Simulation summary

Within GGA-PBEsol, Cd2SnS3 [P-3m1, no. 164] is found to have a lowest optical phonon at the zone centre (negative if imaginary) of 66.84 cm⁻¹.

Within GFN1-xTB (tight binding), Mo3TaS8 [P-6m2, no. 187] (remark: doubtful: it relaxed to a cell whose proportions differ from the given one's by over 8%) is found to have a lowest optical phonon at the zone centre (negative if imaginary) of 12.97 cm⁻¹.

Within PET-MAD-S 1.6 (machine-learned potential), WC-type MoN [P-6m2] (+2.4% biaxial strain in the (0001) plane, other dimensions held) is found to have a lowest optical phonon at the zone centre (negative if imaginary) of 286.8 cm⁻¹.

In5P4As [Imm2] was studied in GFN1-xTB (tight binding), where its lowest optical phonon at the zone centre (negative if imaginary) equals 35.70 cm⁻¹.

Within GGA-PBEsol, LuCl3 [P63/m] (on the lattice of LaCl3) is found to have a lowest optical phonon at the zone centre (negative if imaginary) of 36.11 cm⁻¹, a mean electronic relative permittivity of 3.788, a long-wavelength refractive index (mean over directions) of 1.946 and a birefringence (extraordinary less ordinary index) of 0.100.

Within PET-OMAD-S (machine-learned potential), YCd4SbO4 [P4/mmm] (at 5 GPa) is found to have a lowest optical phonon at the zone centre (negative if imaginary) of 39.66 cm⁻¹.

K4HI3 [P4/mmm, no. 123] was studied in GGA-PBEsol, where its lowest optical phonon at the zone centre (negative if imaginary) equals -118.1 cm⁻¹.

Within GGA-PBEsol, an atomically thin sheet of magnesium dichloride (MgCl2) (in the MgBr2 lattice) is found to have a lowest optical phonon at the zone centre (negative if imaginary) of 147.2 cm⁻¹.